HISS+SOC predicts that Rb4Au2O (space group C2/m) has a computed VBM–CBM gap of 1.65 eV.
DFT (LDA) gives a (001)-oriented NiBi2O6 surface (space group #136) (19.5 Å thick) a computed VBM–CBM gap of 0.00 eV.
HISS predicts that a (100)-oriented HgZn4S3Se2 surface (space group #44) (5.9 Å thick) has a computed VBM–CBM gap of 2.97 eV.
hybrid DFT (HSE06) gives Cd2OTe (space group #122) a computed VBM–CBM gap of 0.45 eV.